Computed values

In3AlAs4 (space group P-43m), Se-on-As substitution (Se_As), an ordered alloy | DD-RSH-CAM | nearest-neighbor Se-Al distance (charge state +1): 2.52 Å | displacement of Se from the lattice site in charge state +1: 0.00 Å